DFT (r2SCAN) gives the (100) surface of Ba8Au2P (C2/m) (13.2 Å film) (remark: doubtful: it includes the strain energy of another functional's geometry) a surface energy σ of 0.2 J m-2.
PET-OMat-S (machine-learned potential) predicts that the (100) surface of calcium zinc gallium silicide CaZn2GaSi (I-4m2) (4.0 Å film) has a surface energy σ of 0.7 J m-2.
DFT (r2SCAN) predicts that the (11-20) surface of magnesium copper arsenide MgCuAs (P63mc) (4.1 Å film) has a surface energy σ of 0.9 J m-2.
hybrid DFT (HSE06) gives the (110) surface of Sc4ZrAg5 intermetallic (P4/mmm) (9.5 Å film) (remark: doubtful: it includes the strain energy of another functional's geometry) a surface energy σ of 1.2 J m-2.
HISS predicts that the (110) surface of Ir3Rh5 intermetallic (P4/mmm) (9.5 Å film) (remark: doubtful: it includes the strain energy of another functional's geometry) has a surface energy σ of 3.1 J m-2.
PET-OMAD-S (machine-learned potential) predicts that the (010) surface of zirconium palladium silicide ZrPd2Si2 (Cmc21) (11.2 Å film) has a surface energy σ of 1.9 J m-2.
DFT (r2SCAN) gives the (101) surface of Ti4CuBi2 intermetallic (I4/mcm) (6.5 Å film) a surface energy σ of 1.5 J m-2.
DFT (r2SCAN) gives the (100) surface of ScNiP (Pnma) (9.4 Å film) a surface energy σ of 2.2 J m-2.
r²SCAN+D3(BJ) predicts that the (10-10) surface of alpha-UO3 (P-3m1) (19.5 Å film) has a surface energy σ of 0.9 J m-2.
hybrid DFT (HSE06) gives the (001) surface of gold bismuth telluride AuBiTe (P213) (10.3 Å film) (remark: doubtful: it includes the strain energy of another functional's geometry) a surface energy σ of 0.2 J m-2.
N12-SX gives the (100) surface of AlCaSiN3 (P21) (4.9 Å film) (remark: doubtful: it includes the strain energy of another functional's geometry) a surface energy σ of 1.5 J m-2.
DFT-LDA gives the (010) surface of Y6In5Ga (Cmmm) (15.6 Å film) (remark: doubtful: it includes the strain energy of another functional's geometry) a surface energy σ of 1.1 J m-2.